Calculated properties

V_Ga near the interface of SiO2 on the polar faces of GaN (5.9 Å into the GaN from interface 1 (Ga-face (0001) GaN against SiO2), site bonded to 4 N) was studied in r2SCAN (remark: one site in one model; a metastable level in HSE06; the defect moves or rebonds away from this site; not converged with the cell's size; an unsure charge correction; the same calculation in HSE06 missed its lab check), where its +3/0 trap level above the GaN valence band edge equals 0.12 eV.